Computed values

At the r2SCAN+rVV10//rev-vdW-DF2 level, the CH2CH(CH)O adsorbate on Ir(100) (remark: the same calculation in rev-vdW-DF2 missed its lab check) shows a formation energy w.r.t. CH4(g) + H2O(g) + H2(g) of 2.47 eV.

In the lab, Co (fcc, Fm-3m) shows a work function of 5 eV. At the GGA-PBEsol level, a (100) slab of cobalt metal (Fm-3m) (without surface reconstruction) (remark: not checked against measurements) shows an E_vac − E_F of 4.79 eV.

According to r2SCAN on HSE06 geometries, Sc on Hf's site next to Sn on Hf's site in monoclinic HfO2 (P21/c) (charge 0, spin 1/2, about C1 symmetry, nucleus: Hf with 7 O at 2.04 to 2.23 Å, 2.23 Å from the atom with the most spin) has a net spin within the atom's Voronoi cell of -0.012 electrons.

According to ωB97M-V/SMD//B3LYP-D4 with 12 explicit outer waters, the aqueous equilibrium [Cr(C2H8NO)(OH)(H2O)4]³⁺ ⇌ [Cr(C2H6NO)(H2O)4]²⁺ + H2O + H⁺ (ligand, in any protonation state: ethanolamine) (remark: this method missed its lab check; the method's mean absolute error on like measurements is 1.6 log units) has an acid dissociation constant (pKa) at 25 °C of 0.8 and a ΔG° of reaction at 25 °C of 4.4 kJ/mol.

According to PBE0-D3(BJ)/SMD//B3LYP-D4, the aqueous cleavage of the Si-N bond of Si(SiH3)2(NH2)-NHSiH3 (a cluster model of silicon-rich nitride) by HF with H3O⁺ (extra explicit H2O: 3, etchant: 1 mol/L, preassociated, mechanism: associative) (remark: this method missed its lab check; no saddle was found, so a constrained structure stands in for it) has a Gibbs free energy of TS3 (Si-N bond cleavage) relative to the separated reactants at 25 °C of -26.7 kJ/mol.

At the PBEsol ΔSCF on r2SCAN+rVV10 geometries level, a C atom (in C6O5W; bonded to O and W, and to N of the surface) of reacted W(CO)6 (split into C6O5W (on Ga and N) and O (on Ga)) on clean (10-10) surface of GaN (surface coverage 1.01 nm⁻²) (remark: its lab check passed, but had no case like this; other products may be lower; less sure, as electrons probably drifted into a level that the hole pulls down) shows a BE(C 1s) relative to E_vac of the surface prior to adsorption (single-line experimental calibration) of 291.59 eV.

According to PBEsol on HSE06 geometries, the B(Si)-Mg(Si) complex in β-trisilicon tetranitride (charge -2, spin 1/2, about Cs symmetry, nucleus: Mg with 4 N at 1.93 to 2.00 Å, part of the defect, 2.0 Å from the atom with the most spin) has a ²⁵Mg quadrupolar coupling constant C_Q of -5.45 MHz and a net spin within the atom's Voronoi cell of 0.000 electrons.

At the r2SCAN+rVV10 level, one H2 molecule in amorphous GeSe2 (at one cell's bottleneck, in a ring of 11 Ge and 11 Se atoms, centred 2.54 Å from the nearest atom of the undisturbed glass, closest contact H to Se 2.60 Å) (remark: not checked against measurements; a learned potential made the glass) shows a permeation barrier (highest point on the lowest-barrier path through the glass, relative to the free gas) of 0.23 eV, a diffusion barrier (highest point on the lowest-barrier path through the glass, relative to the lowest-energy site) of 0.33 eV and a zero-point energy correction to the permeation barrier of 0.09 eV.

According to rev-vdW-DF2, InMe3 adsorbed on bare Au(111) (0.86 intact molecules per nm²) (remark: the same calculation in r2SCAN+rVV10 missed its lab check; the real surface's reconstruction is left out; at best metastable, as a reacted form is lower in r2SCAN+rVV10) has an adsorption energy (negative if bound) of -0.79 eV.

According to rev-vdW-DF2//r2SCAN+rVV10, the reaction RuCp2 → Ru(C5H5)* + C5H5* (dissociative adsorption) on bare Rh(111) (0.99 nm² cell) (remark: not checked against measurements; its electronic state is in doubt; r2SCAN+rVV10's magnetism here may be an artefact) has a reactant adsorption energy (negative if bound) of -0.89 eV.

According to B3LYP-D4/C-PCM, the intermediate in the aqueous oxidation of the Ge-Ge bond of GeH(OH)2-GeH3 (a cluster model of germanium) by H2O2 with HCl (3 further explicit waters, etchant at 1 mol/L, its parts already together, multistep oxidation; at this point: adduct) has an internuclear distance of the scissile Ge–Ge bond to the leaving group of 2.441 Å.

According to LAK on r2SCAN+rVV10 geometries, 2H-MoTe2 (space group P63/mmc) with As replacing 1.56% of the Te atoms (4.1×10²⁰ cm⁻³) (layered bulk, neutral dopants in a periodic supercell, undoped r2SCAN+rVV10 lattice parameters, without SOC) (remark: the same calculation in HSE06 missed its lab check) has a m_opt,c of the pristine host under rigid-band hole doping to the same carrier concentration of 1.81 m_e and an optical effective mass in the plane normal to c of the pure host with the Fermi level rigidly shifted to give the same hole density of 0.965 m_e.

According to rev-vdW-DF2, the reaction CH2C* → CH2* + C* on Co/Si-terminated CoSi2(110) (remark: not checked against measurements) has a reaction energy relative to isolated adsorbed species, without coadsorbate interactions of 0.15 eV.

According to r2SCAN-D4/SMD//B3LYP-D4, water-induced Si–Si bond scission in the Si(SiH3)F2-SiH3 cluster model of silicon in aqueous solution (in neat water with 2 additional explicit waters, associative route) (remark: this method missed its lab check) has a largest free energy barrier at 25 °C measured from the reactants or any preceding minimum of 85.4 kJ/mol and a lg(k/s⁻¹) per bond from Eyring theory in pure H2O at 25 °C of -2.2.

According to r2SCAN+rVV10 with PBEsol's Born charges and ε∞, a (001) superlattice of perovskite SrTiO3 and CaTiO3 (1 and 3 cation planes in turn, stress-free, space group Pmc21, pseudocubic axes a ≤ b, single domain at 0 K and fixed strain) (remark: this method missed its lab check; functionals disagree over twofold along one direction; omits the quantum motion that keeps real SrTiO3 non-polar) has a mean zero-frequency dielectric permittivity ε(0) of 242, a total (electronic + ionic) out-of-plane dielectric constant of 337, a static dielectric constant along a of 194, a static permittivity in the b direction of 194 and an ε_c(0) of 337.

According to r2SCAN+rVV10, one Ne atom in a-Ta2O5 (at one cell's bottleneck, in a ring of 5 Ta and 5 O atoms, centred 1.79 Å from the nearest atom of the undisturbed glass, closest contact Ne to O 2.19 Å, at the transition state) (remark: a learned potential made the glass) has a Bader effective charge of neon of -0.06 e, a maximum host-atom displacement of 0.42 Å and a glass strain energy of 0.66 eV.